compound; space group; method; absorption cross section per particle volume (C_abs/V) for a small sphere immersed in water, 400 to 700 nm [μm²/μm³]; absorption cross section per particle volume (C_abs/V) for a small sphere immersed in water, 700 to 1350 nm [μm²/μm³]
Nb-V-Mo compound Nb3V8Mo; #156; r²SCAN; 9.5; 2.8
V-Ni-Zn compound VNiZn; #107; r²SCAN; 12; 5.0
Ag-Zn-Al compound Ag3Zn2Al; #123; r²SCAN; 13; 4.3
LaCu2GeN; #63; r²SCAN; 21; 9.5
V-Ru-Ir compound V5Ru4Ir; #123; r²SCAN; 7.0; 3.4
strontium copper germanide (SrCu6Ge2); #123; r²SCAN; 22; 6.1
LiSn2SeS3; #166; r²SCAN; 3.2; 3.0
Sc3Ir2Zn; P4/mmm; r²SCAN; 21; 4.6
MgIr4Al3; P4/mmm; r²SCAN; 17; 9.0
Sc6GaSe3S2; #12; r²SCAN; 28; 10
Mg5Au2; Ibam; r²SCAN; 13; 3.2
nickel boride (Ni3B); #11; r²SCAN; 21; 4.5
Sc2SbS; #62; r²SCAN; 14; 9.0
Ti-Rh-Al compound Ti2RhAl; #216; r²SCAN; 11; 1.9
Mg-Au compound Mg3Au2; #139; r²SCAN; 11; 2.2
barium palladium germanide (BaPd5Ge2); #71; r²SCAN; 20; 6.2
Nb-Pd-Ga compound NbPd9Ga2; #123; r²SCAN; 11; 2.8
MgRh2Al; Fm-3m; r²SCAN; 22; 7.3
Mo3S3Br; #148; r²SCAN; 8.5; 2.2
quaternary Heusler VCoRuSi; -; r²SCAN; 4.6; 3.2
Mg-W-Al compound Mg3W2Al18; #227; r²SCAN; 8.3; 2.7
palladium silver germanide (Pd5AgGe); #123; r²SCAN; 19; 5.1
strontium silicide (Sr5Si4); #12; r²SCAN; 13; 4.4
Sr-Mg-Ag compound SrMg11Ag; #12; r²SCAN; 10; 2.5
copper indium telluride (CuIn2Te4); #12; r2SCAN+rVV10; 10; 6.9
La-Au compound La5Au; #123; r²SCAN; 17; 4.2
lanthanum nickel antimonide (LaNi4Sb2); #136; r²SCAN; 19; 6.7
ZrRh3Ga2; P-3m1; r²SCAN; 11; 5.5
Sc3Zn2Ga4; C2/m; r²SCAN; 14; 6.2
Ba-In compound Ba3In2; #15; r²SCAN; 26; 7.4
CoIr3; P63/mmc; r²SCAN; 8.6; 2.7
Ta-Nb-W compound TaNbW2; #216; r²SCAN; 12; 4.9